DFT results

ordered GaAs0.2Sb0.8 [Imm2, orthorhombic], uniaxial [100] strain of +1.5% by MACE-MPA-0 (machine-learned potential) → energy relative to the unstrained structure 1.331 meV atom⁻¹, applied uniaxial stress (σ > 0 for tension) 0.993 GPa
YInGa2O6 [Cm, monoclinic], uniaxial [100] strain of +2.4% by GGA-PBE → energy relative to the unstrained structure 2.403 meV atom⁻¹, applied uniaxial stress (σ > 0 for tension) 2.660 GPa